Formula  Symmetry  System  Functional  Remark  Result
monolayer of MoS2 with S replaced by F at 2.9 per nm²  -  recoil ejection of MoF from the surface, E_kick = 14.24 eV away from the surface along its normal, on MoF as a whole incl. bridging ligands, single run, 5 Mo-S and 1 F-Mo anchoring bonds, Mo 1.53 Å below the topmost atom, 1.40 nm² cell, 0 K  r2SCAN molecular dynamics  -  displacement of the most displaced slab atom as the departing MoF clears the surface 0.69 Å
rutile (TiO2)  -  Zn(Ti) defect, charge -1, spin 1/2, about Cs symmetry, nucleus: Ti with 6 O at 1.83 to 2.09 Å, 2.09 Å from the atom with the most spin  r2SCAN on HSE06 geometries  this charge is never the stable one  quadrupole coupling constant eQV_zz/h for titanium-47 -18.9 MHz; net spin within the atom's Voronoi cell -0.021 electrons
silicon-doped InSb (F-43m) with a dopant concentration of 4.5×10²⁰ atoms/cm³ (3.12% of the indium replaced)  -  without spin-orbit coupling, r2SCAN+rVV10 cell size and shape kept as before doping, periodically spaced neutral dopants  TASK on r2SCAN geometries  the same calculation in HSE06 missed its lab check; the sampled k-points may miss some valleys  electron conductivity effective mass 0.190 mₑ; unscreened plasma energy ħω_p 1.81 eV
initially bare α-Al2O3(0001) with 2.9 × 10¹⁴ O atoms/cm² each replaced by 2 Br  -  1.37 nm² slab cell  r2SCAN+rVV10  a rebuilt layer, which a real surface needn't reach  ΔE_vac vs. the unmodified surface (referenced to the potential deep in the slab) 1.96 eV
amorphous InGaZnO_x (In/Ga/Zn molar ratio 5/1/6)  -  30 In atoms, no defects, quench #7  DFT-r2SCAN  not checked against measurements; a learned potential made the glass  average initial-state In 1s binding energy shift of the 15 atoms coordinated by 5 O, relative to the average over all In atoms 0.11 eV; average initial-state In 1s binding energy shift of the 13 atoms coordinated by 6 O, relative to the average over all In atoms -0.20 eV
HCl on the (001) face of Al/Cu-terminated η2-CuAl in the b < c < a setting  -  -  r2SCAN+rVV10//rev-vdW-DF2  the same calculation in rev-vdW-DF2 missed its lab check on binding energies  ΔG_ads (harmonic approximation, 200 °C, 10 Pa) 0.63 eV; ΔG_ads (harmonic approximation, 300 °C, 10 Pa) 0.83 eV; ΔG_ads (harmonic approximation, 400 °C, 10 Pa) 1.03 eV
the reaction H2O* → OH* + H* on Al/Ru-terminated RuAl(110)  -  -  RPBE//rev-vdW-DF2  -  activation energy from the adsorbed reactant 0.69 eV; energy of the activated complex relative to the reactant in the gas phase 0.51 eV
gaseous NbOBr  -  name: bromooxoniobium  G0W0@ωB97X-D3(BJ)//ωB97X-D3(BJ)  not checked against measurements  vertical ionization energy from occupied level 1 (counted from the HOMO, degenerate levels as one) 8.0 eV; vertical ionization energy from occupied level 2 (counted from the HOMO, degenerate levels as one) 8.0 eV; vertical ionization energy from occupied level 3 (counted from the HOMO, degenerate levels as one) 10.5 eV; vertical ionization energy from occupied level 4 (counted from the HOMO, degenerate levels as one) 10.6 eV; vertical ionization energy from occupied level 5 (counted from the HOMO, degenerate levels as one) 10.9 eV; vertical ionization energy from occupied level 6 (counted from the HOMO, degenerate levels as one) 11.4 eV
ZrSiO4  I41/amd, tetragonal  V(O)-La(Zr), charge 0, spin 1/2, about Cs symmetry, nucleus: O with 1 Si at 1.61 Å and 2 Zr at 2.22 to 2.26 Å, 1.61 Å from the atom with the most spin  DFT-HSE06  this charge is never the stable one  isotropic hyperfine parameter a for ¹⁷O -54.8 MHz; A_dip(¹⁷O) (A∥ = A_iso + 2A_dip) -14.1 MHz; nuclear quadrupole coupling constant of ¹⁷O 3.48 MHz; quadrupole asymmetry parameter 0.85; net spin within the atom's Voronoi cell 0.088 electrons; s-orbital spin population in the atom's PAW sphere 0.006 electrons
pristine Cu(111)  -  Cl atom (in Cl3W; bonded to W; one of 3 alike) of the adsorbed product of the step WCl4* → WCl3* + Cl* (earlier: WCl5 dissociates at its bond to Cl), areal coverage of 1.14 per square nanometer  r2SCAN ΔSCF on r2SCAN+rVV10 geometries  not checked against measurements; the product may have lower forms  Cl 2p3/2 binding energy shift relative to Cl bonded to H in gas-phase HCl (work function of the adsorbate-free surface added) -3.88 eV; Cl 2p3/2 BE shift, initial-state part (adsorbate-free surface WF added, reference: Cl bonded to H in gas-phase HCl) 0.50 eV; Cl 2p3/2 BE shift due to final-state effects, referenced to Cl bound to H in HCl vapor (WF of the adsorbate-free surface added to the BE) -4.38 eV
gas-phase reaction of Rh(C2H4)(acac) with CH3OH to give RhH(C2H4)(CH3O)(acac)  -  acac: acetylacetonate  ωB97M-V//ωB97X-D3(BJ)  -  transmission coefficient κ (Eckart tunneling, highest TS, 100 °C) 1.9; transmission coefficient κ (Eckart tunneling, highest TS, 200 °C) 1.5; transmission coefficient κ (Eckart tunneling, highest TS, 300 °C) 1.3; transmission coefficient κ (Eckart tunneling, highest TS, 400 °C) 1.2
reaction NiCp(NO)* → Ni(Cp)* + NO* on Ni-terminated δ-Ni2Si(100) (axes b < a < c) precovered with 5.7 CH3 per nm²  -  slab cell with a surface area of 1.05 nm²  RPBE//rev-vdW-DF2  the layer rearranges into a higher form than its reference, and a lower one may exist; DFT didn't follow the whole path  energy of the activated complex relative to the reactant in the gas phase 0.95 eV